Crystal & Space group & Case & Functional & Remark & Result \\
\hline
PdPtAgGa & I4/mmm, No. 139 & - & MS-B86bl & - & density of states N(E) averaged over approximately E$_{F}$ ± 0.2 eV 0.264 states/eV per atom \\
NbIrRhPt & Pmmm & - & HSE & - & density of states N(E) averaged over approximately E$_{F}$ ± 0.2 eV 0.494 states/eV per atom; mean Fermi velocity ⟨v$_{F}$⟩ 4.832 10⁵ m/s \\
WRu$_{3}$Cu$_{2}$ & P4/mmm, No. 123 & - & GGA-PBEsol & - & density of states N(E) averaged over approximately E$_{F}$ ± 0.2 eV 1.334 states/eV per atom; isotropic shear modulus μ (Hill approximation) 86.44 GPa; aggregate Young's modulus Y (VRH) 232.9 GPa; elastic stiffness c11 375.6 GPa; elastic stiffness c12 192.8 GPa; elastic stiffness c13 233.8 GPa \\
Cu$_{3}$PSe$_{4}$ & P-43m, No. 215 & - & r²SCAN+SOC & - & density of states N(E) averaged over approximately E$_{F}$ ± 0.2 eV 0.305 states/eV per atom \\
CuIn$_{4}$Sb & C2/m, No. 12 & - & r²SCAN & - & density of states N(E) averaged over approximately E$_{F}$ ± 0.2 eV 0.402 states/eV per atom \\
B1 TiC & - & uniaxial ε_[110] = +1.5%, ε$_{⊥}$ = 0 & HSE & - & density of states N(E) averaged over approximately E$_{F}$ ± 0.2 eV 0.098 states/eV per atom; strain-induced change in total energy 3.614 meV atom⁻¹; uniaxial stress σ (positive in tension) 7.844 GPa \\
CaLaZn2As2 & P-3m1 & - & GGA-PBEsol & doubtful: the average over energy may be far from the value at the Fermi level itself, and can even change the other way & density of states N(E) averaged over approximately E$_{F}$ ± 0.2 eV 0.600 states/eV per atom \\
MgPt$_{5}$ & Cmmm, No. 65 & uniaxial ε_[100] = +1.5%, ε$_{⊥}$ = 0 & r²SCAN+SOC & - & density of states N(E) averaged over approximately E$_{F}$ ± 0.2 eV 0.768 states/eV per atom \\
SrMgZnAl$_{2}$ & I-4m2, No. 119 & with the lattice vectors of SrMgZnGa$_{2}$ & GGA-PBEsol & - & density of states N(E) averaged over approximately E$_{F}$ ± 0.2 eV 0.428 states/eV per atom; Drude plasma energy ħω_p averaged over directions 5.426 eV; in-plane Drude plasma frequency 5.010 eV; ω$_{p}$ ∥ c 6.173 eV; direction-averaged resistivity scaling figure of merit (ρ$_{0λ}$) 13.37 10⁻¹⁶ Ω m²; product of resistivity and electron mean free path in the ab plane 15.05 10⁻¹⁶ Ω m² \\
CaAu$_{2}$GaGe & I4mm, No. 107 & - & HSE & - & density of states N(E) averaged over approximately E$_{F}$ ± 0.2 eV 0.330 states/eV per atom \\
In$_{2}$Ga$_{3}$AsBi$_{4}$ & R3m, No. 160 & with the lattice vectors of In$_{2}$Al$_{3}$AsBi$_{4}$ & HSE12s & - & density of states N(E) averaged over approximately E$_{F}$ ± 0.2 eV 0.077 states/eV per atom \\
SrZn$_{5}$ & P6/mmm, No. 191 & with the lattice vectors of SrPt$_{5}$ & r²SCAN & - & density of states N(E) averaged over approximately E$_{F}$ ± 0.2 eV 0.345 states/eV per atom \\
MgZr2Ti & P4/mmm & - & r²SCAN & - & density of states N(E) averaged over approximately E$_{F}$ ± 0.2 eV 0.855 states/eV per atom; Drude plasma energy ħω_p averaged over directions 3.508 eV; in-plane Drude plasma frequency 3.709 eV; ω$_{p}$ ∥ c 3.064 eV; direction-averaged resistivity scaling figure of merit (ρ$_{0λ}$) 14.67 10⁻¹⁶ Ω m²; product of resistivity and electron mean free path in the ab plane 13.02 10⁻¹⁶ Ω m² \\
Pd & - & - & SCAN & - & density of states N(E) averaged over approximately E$_{F}$ ± 0.2 eV 2.126 states/eV per atom; mean Fermi velocity ⟨v$_{F}$⟩ 2.996 10⁵ m/s \\
GaGe$_{2}$Sb & I-42d, No. 122 & at p = 3 GPa & GGA-PBEsol & - & density of states N(E) averaged over approximately E$_{F}$ ± 0.2 eV 0.028 states/eV per atom \\
SrAg$_{2}$GaGe & Imm2, No. 44 & - & HISS & - & density of states N(E) averaged over approximately E$_{F}$ ± 0.2 eV 0.321 states/eV per atom \\
YPd2Al & P63/mmc & - & vdW-DF-cx & - & density of states N(E) averaged over approximately E$_{F}$ ± 0.2 eV 0.547 states/eV per atom \\
Hf$_{4}$O & Pm-3m, No. 221 & - & MS-PBEl & - & density of states N(E) averaged over approximately E$_{F}$ ± 0.2 eV 0.695 states/eV per atom \\
Ti$_{4}$InSnC$_{2}$ & P-6m2, No. 187 & with the lattice vectors of Ti$_{4}$InAlC$_{2}$ & HSE & - & density of states N(E) averaged over approximately E$_{F}$ ± 0.2 eV 0.280 states/eV per atom \\
γ-TiAl & P4/mmm, No. 123 & - & DFT-LDA & - & density of states N(E) averaged over approximately E$_{F}$ ± 0.2 eV 0.948 states/eV per atom; mean Fermi velocity ⟨v$_{F}$⟩ 3.540 10⁵ m/s \\
MgCu & Cmcm, No. 63 & - & MS0 & - & density of states N(E) averaged over approximately E$_{F}$ ± 0.2 eV 0.330 states/eV per atom; mean Fermi velocity ⟨v$_{F}$⟩ 9.575 10⁵ m/s \\
Ir & R-3m & - & r²SCAN & - & density of states N(E) averaged over approximately E$_{F}$ ± 0.2 eV 1.019 states/eV per atom; mean Fermi velocity ⟨v$_{F}$⟩ 5.592 10⁵ m/s \\
Ca$_{4}$Ni & Pm-3m, No. 221 & - & WC & - & density of states N(E) averaged over approximately E$_{F}$ ± 0.2 eV 0.701 states/eV per atom \\
Co$_{3}$PtSi$_{4}$ & R3, No. 146 & - & HSE & - & density of states N(E) averaged over approximately E$_{F}$ ± 0.2 eV 0.320 states/eV per atom \\